First-principles data

Formula & Symmetry & Functional & Calculated least direct gap [eV] & Calculated band gap with spin-orbit coupling [eV] \\
\hline
rhombohedral InOCl & R3m & r2SCAN+rVV10 & 1.98 & 1.98 \\